Computed values

r2SCAN+rVV10 gives a (121) slab of tetragonal Cu<sub>2</sub>BeSnTe<sub>4</sub> (I-4, No. 82) (remark: may be polar) a surface energy per unit area of 0.58 J/m^2.
r2SCAN+rVV10 gives the (150) surface of SmSnBi (Cmcm) a surface energy per unit area of 0.93 J/m^2.
r2SCAN predicts that a (211) slab of tetragonal Ta<sub>2</sub>PtBe<sub>2</sub> (P4/mbm, No. 127) has a surface energy per unit area of 2.95 J/m^2.
r2SCAN+rVV10 gives a (11-20) slab of trigonal Cd<sub>3</sub>Te<sub>2</sub>S (P3m1, No. 156) a surface energy per unit area of 0.35 J/m^2.
r2SCAN predicts that a (14-50) slab of rhombohedral Bi<sub>6</sub>VO<sub>12</sub> (R-3, No. 148) (remark: perhaps lowered by a distortion) has a surface energy per unit area of 0.23 J/m^2.
r2SCAN+rVV10 gives the (100) surface of CaBi4O9 (P2/c) a surface energy per unit area of 0.77 J/m^2.
r2SCAN+rVV10 gives a (102) slab of orthorhombic LaBiTe (Pnma, No. 62) (remark: may be polar) a surface energy per unit area of 0.69 J/m^2.
r2SCAN gives a (110) slab of tetragonal Cs<sub>4</sub>IrO<sub>5</sub> (I4, No. 79) (remark: perhaps lowered by a distortion) a surface energy per unit area of 0.37 J/m^2.
r2SCAN predicts that a (011) slab of orthorhombic InGa<sub>2</sub>AlO<sub>6</sub> (Pna2<sub>1</sub>, No. 33) has a surface energy per unit area of 1.17 J/m^2.
r2SCAN+rVV10 gives a (112) slab of tetragonal Cs<sub>2</sub>In<sub>7</sub>Sb (P-4m2, No. 115) a surface energy per unit area of 0.49 J/m^2.
r2SCAN predicts that a (110) slab of cubic Na<sub>3</sub>Ga<sub>3</sub>Te<sub>2</sub>O<sub>12</sub> (Ia-3d, No. 230) (remark: may be polar) has a surface energy per unit area of 1.57 J/m^2.
r2SCAN predicts that the (010) surface plane of orthorhombic Al2Cu2NbTa (Amm2, No. 38) has a surface energy per unit area of 2.24 J/m^2.